DFT-r2SCAN gives SrGdTiVO6 in #4 (remark: the magnetic order is undecided) a net magnetic moment of 0.5 μB per atom. Eliashberg theory (on r2SCAN's linear response, with PBEsol's spin-orbit correction) gives CaHg2 in #191 (spin-orbit: if heavy) a superconducting temperature by isotropic Eliashberg theory of 0.3 K, a superconducting temperature by anisotropic Eliashberg theory in r2SCAN, with any correction for spin-orbit coupling of 0.6 K, an electron-phonon coupling λ of 0.48, a logarithmic mean energy of the phonons that couple in r2SCAN, with any correction for spin-orbit coupling of 5.5 meV, a Sommerfeld coefficient γ in r2SCAN, with any correction for spin-orbit coupling of 3.86 mJ/(mol K²) and a London penetration depth without defects in r2SCAN, with any correction for spin-orbit coupling of 49 nm.